Simulation summary

When H at the Σ9 (221)[1-10] symmetric tilt grain boundary in fcc Cu (most stable site, one solute atom per 0.77 nm²) is calculated with DFT (r2SCAN), the shortest H-Cu distance from the solute is 1.78 Å, the Bader charge of the H solute is -0.27 e and the Voronoi volume of the H solute is 8.2 Å³.